Computed values

KInSe₂O₈ (R3̄, #148) by r2SCAN -> D_calc 4.05 g cm⁻³, ΔE vs. competing phases -31 meV per atom, cohesive energy Ec 3.79 eV/atom
AlGaCa (P6̄m2, #187) by r2SCAN -> D_calc 3.32 g cm⁻³, cohesive energy Ec 3.28 eV/atom, N(EF) 0.406 per eV per atom
CdErCsTe₃ (Cmcm, #63) by r2SCAN -> D_calc 5.81 g cm⁻³, ΔE vs. competing phases -16 meV per atom [experiment: density = 6.016 g/cm³ (orthorhombic, X-ray density)]
B2 CoZr (Pm3̄m, #221) by r2SCAN -> D_calc 7.54 g cm⁻³, ΔE vs. competing phases -128 meV per atom, cohesive energy Ec 5.53 eV/atom, N(EF) 0.52 per eV per atom [experiment: density = 7.7 g/cm³]
Ti3Nb2Tc (Cmmm) by r2SCAN -> D_calc 7.09 g cm⁻³, ΔE vs. competing phases 72 meV per atom, cohesive energy Ec 5.67 eV/atom, N(EF) 1.25 per eV per atom
PtPdMg₂ (I4/mmm, #139) by PBEsol -> D_calc 9.44 g cm⁻³, N(EF) 0.22 per eV per atom
Sc₃ErO₆ (P1̄, #2), spin-unpolarized by r2SCAN -> D_calc 5.30 g cm⁻³
CdPd₂LuSb₂ (R3m, #160) by r2SCAN -> D_calc 9.16 g cm⁻³, cohesive energy Ec 3.85 eV/atom, N(EF) 0.288 per eV per atom